DFT results

r2SCAN+rVV10 predicts that the added Ni atom (originally bonded to 4 Cl) carrying 2 C2H5 (the surface has 2 Cl fewer) on NiCl2(10-14) with a single NiCl2 unit added (1.44 nm² cell) has a Bader charge of the Ni atom of 0.59 e, a total Bader charge of the ligands of -0.29 e, an outward displacement of the Ni atom of 0.19 Å, a length of the Ni atom's shortest bond to the surface of 2.41 Å and a number of the Ni atom's remaining bonds to the surface of 2.